Computed values

| Crystal | Space group | Case | Functional | Remark | Result |
|---|---|---|---|---|---|
| germanium (Ge) | #227 | periodically ordered alloy containing 1 Sb_Ge per 16 Ge lattice sites, neutral Ge15Sb cell of symmetry R3m, in tension along [111], other stresses relaxed | DFT-r2SCAN | not checked against measurements; earlier instabilities weren't tested | ideal tensile strength (first peak of the true stress) 11.9 GPa; engineering tensile strain at the peak stress 17.5 %; change in the ideal tensile strength from the pure host's -18.5 % |
| AlN | P63mc | ordered alloy with Bi on 1 of 8 N sites, wurtzite structure, neutral Al8N7Bi cell of symmetry P3m1, in tension along [0001], other stresses relaxed | DFT-PBEsol | not checked against measurements; earlier instabilities weren't tested | ideal tensile strength (first peak of the true stress) 20.3 GPa; engineering tensile strain at the peak stress 9.4 %; change in the ideal tensile strength from the pure host's -50.5 % |
| chromium disilicide (CrSi2) | #180 | C40 structure, in tension along [10-10], other stresses relaxed | HSE06 on r²SCAN geometries | the same calculation in r2SCAN missed its lab check | ideal tensile strength (estimated at r2SCAN's peak strain) 28.2 GPa |
| Sigma 3 (112)[1-10] symmetric tilt GB in fcc iridium | - | pulled along its normal at 0 K with the lateral lattice held, 32-site bicrystal 2.7 Å across at its narrowest with boundaries 13 Å apart, 450 eV cutoff | RPBE | not checked against measurements; usually a few % past an instability | ideal tensile strength (the highest normal stress) 32.4 GPa |
| K substituting for Au at the Σ7 (321)[-111] symmetric tilt grain boundary in fcc Au | - | one K atom per 0.32 nm² of boundary, pulled along its normal at 0 K with the lateral lattice held, 44-site bicrystal 5.1 Å across at its narrowest with boundaries 12 Å apart | DFT-PBEsol | not checked against measurements; a rearranged structure's, as it gave way in part first, so it may depend much on the loading steps; less sure, as a step didn't converge; usually a few % past an instability | ideal tensile strength (the highest normal stress) 7.7 GPa |
| indium monophosphide (InP) | #216 | periodically ordered alloy containing 1 Bi_P per 8 P lattice sites, neutral In8P7Bi cell of symmetry F-43m, in tension along [111], other stresses relaxed | RPBE | not checked against measurements; earlier instabilities weren't tested | ideal tensile strength (first peak of the true stress) 7.64 GPa; engineering tensile strain at the peak stress 13.3 %; change in the ideal tensile strength from the pure host's -17.8 % |
| pristine fcc Cu | - | pulled normal to (001) at 0 K with the lateral lattice held and no shear, in its smallest cell, which allows no slip | DFT-r2SCAN | not checked against measurements | ideal tensile strength (the highest normal stress) 26.9 GPa |